Computed values

| Formula | Space group | Case | Functional | Remark | Result | experiment |
|---|---|---|---|---|---|---|
| TiNb3Al2C2 | P3m1 | (01-11) surface | r2SCAN | - | surface energy 2.4 J/m² | - |
| Tm2NpO6 | P4_2/mnm, tetragonal | - | r2SCAN | - | volume 14 Å³ per atom | - |
| Sr8CaHg7S16 | P-1, triclinic | - | HSEsol | - | net moment 0.0 μB per atom | - |
| VNi6Ge | Fm-3m, cubic | ISPIN = 1 | r2SCAN | - | volume 11 Å³ per atom | - |
| BaCa2MgSi2O8 | P-3, trigonal | - | HSE06 | - | calculated band gap 6.9 eV | - |
| Mg3CdSe4 | P-43m, cubic | P substituting for Se | the study of a defect (r²SCAN+rVV10, against HSE06's band edges) | - | defect's formation energy in mid-gap, under the growth that favours it 1.48 eV | - |
| Sm2HgO4 | C2/m, monoclinic | - | HSE06 | without spin-orbit coupling | least vertical distance from the electrons' band to the next, near its edge, in HSE06, up to 5 eV 1.52 eV | - |
| Pm4HgSe3 | I4/mmm, tetragonal | - | r²SCAN+rVV10 | - | volume 27 Å³ per atom | - |
| GaN | - | - | r²SCAN+rVV10 | - | density 6.15 g/cm³; energy above competing phases -690 meV/atom; cohesive energy 4.63 eV/atom | density = 6.095 g/cm³, cohesive energy = 4.458 eV per atom (atomization energy per formula unit) |
| Th5AsSe4 | Immm, orthorhombic | - | PBEsol | - | net moment 0.0 μB per atom | - |
| Ca2GaSnN | P2_1/m, monoclinic | (001) face | r²SCAN+rVV10 | - | surface energy 0.7 J/m² | - |
| BiS2 | C2/m, monoclinic | - | rev-vdW-DF2 | - | volume 24 Å³ per atom | - |